Calculated properties

r²SCAN predicts that Sc3RuIr2Ge3 in Amm2 has a volume of 16.3 Å³ per atom. r²SCAN predicts that the 197Au Mössbauer spectrum of PdAuZnGa in F-43m has a quadrupole splitting (Au) of 0.00 mm/s. r²SCAN+U gives LaW4O12 in Im-3m an interband ε2 (3 eV) of 0.20 and an interband ε2 (5 eV) of 6.1. r²SCAN predicts that NiCuAuZn in Pmmm has an elastic constant (C11) of 218 GPa, an elastic constant (C12) of 142 GPa, an elastic constant (C13) of 134 GPa, an elastic constant (C22) of 217 GPa, an elastic constant (C23) of 141 GPa and an elastic constant (C33) of 223 GPa. r²SCAN predicts that Sc6Pt2In in Immm has an electrons per atom (filled shells, Sc 3d) of 1.8, a band centre from the Fermi level (filled shells, Sc 3d) of -1.61 eV, an electrons per atom (filled shells, Pt 5d) of 8.9, a band centre from the Fermi level (filled shells, Pt 5d) of -4.10 eV, an electrons per atom (filled shells, In 5s) of 1.3 and a band centre from the Fermi level (filled shells, In 5s) of -5.94 eV. r²SCAN gives BaAgAu2Si in P4/mmm a reflectance (450 nm) of 40 %, a reflectance (550 nm) of 42 %, a reflectance (633 nm) of 45 % and a reflectance (650 nm) of 46 %. r²SCAN gives YNiRuGa2 in I-4m2 an absorption of a small sphere in water (400 to 700 nm) of 21 μm²/μm³ and an absorption of a small sphere in water (700 to 1350 nm) of 5.7 μm²/μm³. r²SCAN gives Sc4Au3Ga in R-3m a states at the Fermi level of 0.61 per eV per atom. r²SCAN+rVV10 predicts that BaTeSe2 in P2/m has a calculated least direct gap of 0.84 eV and a calculated band gap with spin-orbit coupling of 0.39 eV. r²SCAN predicts that Ba2AgPtO6 in I4/m has a states at Fermi level with spin-orbit coupling of 0.48 per eV per atom. r²SCAN predicts that SrCuSbOSe2 in P21/m has an electron mass (along b) of 0.16 m_e, an electron mass (along a) of 1.6 m_e and an electron mass (normal to the ab plane) of 11 m_e. r²SCAN+U predicts that BaYb2CoO5 in Pnma has a nearest neighbours (Co–O) of 1.99 Å, a nearest neighbours (Yb–O) of 2.26 Å and a nearest neighbours (Ba–O) of 2.67 Å. r²SCAN gives ordered Ba2Sn0.5Ge0.5 in C2/c a volume of 45.0 Å³ per atom. r²SCAN predicts that Tl2RhF6 in P-3m1 has a distance to the next valence band of its spin of 0.00 eV. r²SCAN+rVV10 gives K2Au2SnS4 in P-1 an energy of formation of -0.78 eV per atom. r²SCAN predicts that Ca4CmO(BO3)3 in Cm has a distance to the next valence band of its spin of 0.10 eV.